First-principles data

Crystal  Symmetry  Case  Theory  Result
Bi₂O₂Te  I4/mmm, no. 139  point defect Nb_{Bi}, 1 out of 10  SOGGA  density of states within about 0.4 eV of the Fermi level 0.254 states/eV per atom
MnAl6Si2  P-62m  (10-10) surface, 5.9 Å film  LDA  density of states within about 0.2 eV of the Fermi level 0.407 states/eV per atom; largest spin moment on one atom 1.374 μB
Ag₂SiTe₃  Cm, no. 8  point defect Au_{Ag}, 1 out of 12  HSE06  substitution energy 0.33 eV
Cl₂I₂Zr  P2/c, no. 13  point defect S_{Cl}, 1 out of 12  MACE-MPA-0+D3(BJ) (machine-learned potential)  substitution energy 1.44 eV